Simulation summary

Within r2SCAN, Hf3Co4Cu2Al3 [P-3m1] is found to have a magnetic moment of 0.3 Bohr magnetons per atom. RhGe3BP4 [P1] was studied in r2SCAN, where its magnetic moment equals 0.0 Bohr magnetons per atom.